## orthorhombic BeN2Si
HSE06 results
calculated minimum direct band gap: 6.66 eV
calculated density: 3.26 g cm⁻³
decomposition energy (negative if stable): -140 meV atom⁻¹
experimental value: density = 3.24 g/cm³ (298 K, X-ray)

## In2SnTe (I-42d)
HSEsol results
calculated minimum direct band gap: 0.36 eV
calculated fundamental gap including spin–orbit effects: 0.15 eV
calculated density: 5.62 g cm⁻³
decomposition energy (negative if stable): 22 meV atom⁻¹

## orthorhombic SiAs2 (Pbam)
HSE06 results
calculated minimum direct band gap: 1.68 eV
calculated fundamental gap including spin–orbit effects: 1.54 eV

## InScSe2 (R-3m)
HSE06 results
calculated minimum direct band gap: 1.46 eV

## BaO2Rb2 (P-3m1)
HSE06 results
calculated minimum direct band gap: 2.83 eV

## SiTeS (P21/c)
HSE06 results
calculated minimum direct band gap: 2.38 eV

## Cd2TeSe (R3m)
HSE06 results
calculated minimum direct band gap: 1.06 eV

## LiS2Sb (R-3)
HSE06+D3 results
calculated minimum direct band gap: 2.06 eV
calculated fundamental gap including spin–orbit effects: 1.54 eV
calculated density: 4.03 g cm⁻³
decomposition energy (negative if stable): 13 meV atom⁻¹

## BaP2SrZn (Cmc21)
HSE06 results
calculated minimum direct band gap: 1.49 eV

## ordered Mg0.4Cd0.6Se0.2S0.8 (I-4m2)
HSE06 results
calculated minimum direct band gap: 2.68 eV
calculated density: 3.93 g cm⁻³
decomposition energy (negative if stable): 40 meV atom⁻¹

## ZnBeTe2 (P-4m2)
r²SCAN results
calculated minimum direct band gap: 2.44 eV

## O5Sc2Ti (Cmc21)
HSE06 results
calculated minimum direct band gap: 5.09 eV
calculated density: 3.64 g cm⁻³
decomposition energy (negative if stable): -6 meV atom⁻¹